[DFT (r2SCAN)] Y at the coincidence interface of Mo(001) with TiN(001), one solute atom per 0.79 nm², matched at 8:9 surface cells, rotated by 45°, TiN strained by -0.7% and -0.7% (remark: not checked against measurements; an idealized interface, with no sites tried inside the TiN; may not be fully relaxed): solute segregation energy to the free TiN fracture surface relative to a substitutional site in bulk Mo (negative if bound) = -0.06 eV
[DFT (r2SCAN)] Ni impurity in the bcc-Mo Σ3(110) twist GB, solute concentration at the boundary of 1 atom/0.84 nm² (remark: not checked against measurements): E_seg^FS (substitutional site in bulk Mo → most stable site on either fracture surface, negative = bound) = -0.78 eV